Simulation summary

potassium arsenide in P6_3/mmc
functional: r2SCAN + spin-orbit coupling
remark: The undoped crystal's own electrons and holes change the coefficient by 10 μV/K or more up to 10¹⁹ per cm³ at 600 K and up to 10²⁰ at 900 K, and the second set's often at heavier doping and lower temperature too. Those values, of which some even have their sign reversed, hang on the gap, and on giving electrons and holes the same relaxation time. r2SCAN usually makes a gap too narrow. HSE06 gives these bands a gap of 0.71 eV; The holes are so heavy that they may hop rather than move in bands, which the calculation assumes
undoped Seebeck coefficient with scattering by density of states (600 K): -322 μV/K
undoped Seebeck coefficient with scattering by density of states (900 K): -193 μV/K

ZnGeAsP in I2_12_12_1
functional: HSE06 + spin-orbit coupling
undoped Seebeck coefficient with scattering by density of states (900 K): 69 μV/K